DFT results

formula, space group, theory, remark, result
Sr₃AlSb₃, Cmce, r2SCAN + SOC, "The undoped crystal's own electrons and holes change the coefficient by 10 μV/K or more up to 10¹⁹ per cm³ at 900 K, and the second set's often at heavier doping and lower temperature too. Those values hang on the gap, and on giving electrons and holes the same relaxation time. r2SCAN usually makes a gap too narrow. HSE06 gives these bands a gap of 0.83 eV", intrinsic electron or hole concentration at 300 K 3.4e+13 cm^-3; intrinsic electron or hole concentration at 600 K 6.7e+16 cm^-3; intrinsic electron or hole concentration at 900 K 1.3e+18 cm^-3
TeSe4, Cc, HSE06 + SOC, -, intrinsic electron or hole concentration at 600 K 5.5e+15 cm^-3; intrinsic electron or hole concentration at 900 K 3.5e+17 cm^-3
pyrochlore Y₂Pt₂O₇, -, r2SCAN + SOC, "The holes are so heavy that they may hop rather than move in bands, which the calculation assumes", intrinsic electron or hole concentration at 900 K 1.5e+16 cm^-3
GaSiTe₃, P3̄1m, HSE06 + SOC, -, intrinsic electron or hole concentration at 300 K 3.8e+15 cm^-3; intrinsic electron or hole concentration at 600 K 7.1e+17 cm^-3; intrinsic electron or hole concentration at 900 K 6.7e+18 cm^-3
MgTiNi₂Sb₂, I4̄2d, HSE06 + SOC, -, intrinsic electron or hole concentration at 300 K 7.8e+14 cm^-3; intrinsic electron or hole concentration at 600 K 5.1e+17 cm^-3; intrinsic electron or hole concentration at 900 K 6.4e+18 cm^-3
orthorhombic bismuth triselenide, -, r2SCAN + SOC, "The undoped crystal's own electrons and holes change the coefficient by 10 μV/K or more up to 10¹⁸ per cm³ at 600 K and up to 10¹⁹ at 900 K, and the second set's often at heavier doping and lower temperature too. Those values, of which some even have their sign reversed, hang on the gap, and on giving electrons and holes the same relaxation time. r2SCAN usually makes a gap too narrow. HSE06 gives these bands a gap of 0.99 eV", intrinsic electron or hole concentration at 600 K 8.2e+16 cm^-3; intrinsic electron or hole concentration at 900 K 2.1e+18 cm^-3
ordered SnSe₁.₅S₀.₅, P1̄, HSE06 + SOC, -, intrinsic electron or hole concentration at 600 K 4.4e+15 cm^-3; intrinsic electron or hole concentration at 900 K 2.9e+17 cm^-3
HfTi₂Ni₂Pd₂As₄, Pm, r2SCAN + SOC, "The undoped crystal's own electrons and holes change the coefficient by 10 μV/K or more up to 10²⁰ per cm³ at 300 K, up to 10²¹ at 600 K and up to 10²¹ at 900 K, and the second set's often at heavier doping and lower temperature too. Those values, of which some even have their sign reversed, hang on the overlap, and on giving electrons and holes the same relaxation time. r2SCAN can close a real gap. HSE06 gives these bands no gap", intrinsic electron or hole concentration at 300 K 1.6e+20 cm^-3; intrinsic electron or hole concentration at 600 K 3.8e+20 cm^-3; intrinsic electron or hole concentration at 900 K 6.9e+20 cm^-3
ordered Hg₀.₅Cd₀.₅S, R3m, HSE06 + SOC, -, intrinsic electron or hole concentration at 600 K 4.6e+14 cm^-3; intrinsic electron or hole concentration at 900 K 3.3e+16 cm^-3
CuGaTeSe, I212121, r2SCAN + SOC, "The undoped crystal's own electrons and holes change the coefficient by 10 μV/K or more up to 10¹⁸ per cm³ at 600 K and up to 10¹⁹ at 900 K, and the second set's often at heavier doping and lower temperature too. Those values, of which some even have their sign reversed, hang on the gap, and on giving electrons and holes the same relaxation time. r2SCAN usually makes a gap too narrow. HSE06 gives these bands a gap of 1.09 eV", intrinsic electron or hole concentration at 300 K 3.1e+14 cm^-3; intrinsic electron or hole concentration at 600 K 1.1e+17 cm^-3; intrinsic electron or hole concentration at 900 K 1.2e+18 cm^-3
PrBi2O4Br, P4/mmm, r2SCAN + SOC, -, intrinsic electron or hole concentration at 900 K 1e+16 cm^-3
Sr₄Bi₂O, I4mm, HSE06 + SOC, -, intrinsic electron or hole concentration at 600 K 3e+15 cm^-3; intrinsic electron or hole concentration at 900 K 1.1e+17 cm^-3
Bi₂Sn₄Se₇, C2/m, HSE06 + SOC, -, intrinsic electron or hole concentration at 300 K 2.8e+19 cm^-3; intrinsic electron or hole concentration at 600 K 9.2e+19 cm^-3; intrinsic electron or hole concentration at 900 K 1.8e+20 cm^-3
ordered CuAlTe₀.₅S₁.₅, C2, r2SCAN + SOC, -, intrinsic electron or hole concentration at 900 K 3.6e+15 cm^-3
ordered W₀.₅Mo₀.₅S₂, P3̄m1, HSE06 + SOC, -, intrinsic electron or hole concentration at 900 K 3.2e+16 cm^-3
Sr2Sn(Se4)(OH)6·6H2O, P-1, r2SCAN + SOC, "The undoped crystal's own electrons and holes change the coefficient by 10 μV/K or more up to 10¹⁸ per cm³ at 600 K and up to 10¹⁹ at 900 K, and the second set's often at heavier doping and lower temperature too. Those values, of which some even have their sign reversed, hang on the gap, and on giving electrons and holes the same relaxation time. r2SCAN usually makes a gap too narrow. HSE06 gives these bands a gap of 1.45 eV", intrinsic electron or hole concentration at 600 K 8.5e+16 cm^-3; intrinsic electron or hole concentration at 900 K 2e+18 cm^-3